- bixbyite indium(III) oxide, missing In atom (v_In), charge +2, spin 3/2, on the In site with 6 O at a mean 2.19 Å, about C2 symmetry, nucleus: In with 5 O at 2.10 to 2.19 Å, 4.57 Å from the atom with the most spin, mean of 2 alike: HSE06 hybrid DFT (remark: a lower, rearranged state exists; the state is in doubt; the ground state is unsure; the isotropic part lacks core polarization) isotropic hyperfine coupling constant a_iso for ¹¹⁵In -9.80 MHz, b(¹¹⁵In) (A∥ = a + 2b) 0.28 MHz